Simulation summary

Compound & Symmetry & Functional & Remark & Mixing energy relative to FrAgS and FrAuS in the Cmcm structure [meV atom⁻¹] \\
\hline
Fr4Ag3AuS4 & C2/m & HISS+SOC & doubtful: it includes the strain energy of another functional's geometry & -0.894 \\